DFT results

We ran SCAN+rVV10 on NbNi2Te2Se in P21/m and found that its electronic density of states near the Fermi level (within about 0.4 eV) is 0.526 states/eV per atom.
When W_Mo (site 2 of 2) in K2Mo3As3 in P-6m2 (1 out of 12) is calculated with r2SCAN+SOC, the electronic density of states near the Fermi level (within about 0.4 eV) is 0.486 states/eV per atom.
When La2Sn5 in P2/m is calculated with WC, the electronic density of states near the Fermi level (within about 0.4 eV) is 0.442 states/eV per atom.
We ran PBEsol on Cr_Fe in FeRh2S4 in I41/amd (1 out of 4) (remark: doubtful) and found that its electronic density of states near the Fermi level (within about 0.4 eV) is 0.516 states/eV per atom, its degree of spin polarisation around E_F is 20.36 %, its net spin magnetic moment per cell is 0.251 Bohr magnetons and its largest local spin magnetic moment μ_spin is 2.192 Bohr magnetons.
When a neutral Au vacancy in Sr2Au in I4/mcm (24-atom cell) is calculated with HSE12s, the electronic density of states near the Fermi level (within about 0.4 eV) is 0.695 states/eV per atom.
When Ti6TaAlC4 in P-6m2 is calculated with PBEsol, the electronic density of states near the Fermi level (within about 0.4 eV) is 0.465 states/eV per atom.
We ran HISS on Zn_Ga in Au5Ga2Ge2 in C2/m (1 out of 6) and found that its electronic density of states near the Fermi level (within about 0.4 eV) is 0.290 states/eV per atom.
When a neutral Pd-on-Al antisite (next to 6 Al, 2 Pd and 6 Ru) in Ru3PdAl4 in Pmmm (32-atom cell) is calculated with r2SCAN, the electronic density of states near the Fermi level (within about 0.4 eV) is 0.474 states/eV per atom.
When Ca2RuPt3Si4 in P-4m2 is calculated with rMS-RPBEl, the electronic density of states near the Fermi level (within about 0.4 eV) is 0.364 states/eV per atom.
We ran TASK on Br substituting for C (next to 6 Zr) in Al4Zr2C5 in C2/m (1 in 15) and found that its electronic density of states near the Fermi level (within about 0.4 eV) is 0.144 states/eV per atom.
We ran r2SCAN+rVV10 on neutral V_Ti in TiMn2Al in P4/mmm (32-atom host supercell) (remark: doubtful) and found that its electronic density of states near the Fermi level (within about 0.4 eV) is 0.628 states/eV per atom, its degree of spin polarisation around E_F is -35.23 %, its net spin magnetic moment per cell is 31.23 Bohr magnetons and its largest local spin magnetic moment μ_spin is 3.022 Bohr magnetons.
We ran rev-vdW-DF2 on Ta_Hf in Hf2Si in I4/mcm (1 out of 16) and found that its electronic density of states near the Fermi level (within about 0.4 eV) is 0.442 states/eV per atom.
When Sr2Au3Al6 in P-62m is calculated with PBEsol, the electronic density of states near the Fermi level (within about 0.4 eV) is 0.430 states/eV per atom, the Voigt–Reuss–Hill shear modulus is 27.86 GPa, the E_VRH is 74.28 GPa, the second-order elastic constant C11 is 110.5 GPa, the second-order elastic constant C12 is 58.74 GPa and the second-order elastic constant C13 is 58.78 GPa.
When Ta_Co in Heusler TiCo2Al (12.5% Ta doping) is calculated with PBEsol, the electronic density of states near the Fermi level (within about 0.4 eV) is 0.774 states/eV per atom, the degree of spin polarisation around E_F is 3.73 % and the largest local spin magnetic moment μ_spin is 0.583 Bohr magnetons.
We ran HSE06 on Ag substituting for Pt (next to 11 Pt and 1 Rh) in RhPt8 in I4/mmm (1 in 24) (remark: doubtful: the average over energy may be far from the value at the Fermi level itself, and can even change the other way) and found that its electronic density of states near the Fermi level (within about 0.4 eV) is 1.136 states/eV per atom.
We ran LDA on Zr2TiCN2 in P3m1 and found that its electronic density of states near the Fermi level (within about 0.4 eV) is 0.320 states/eV per atom.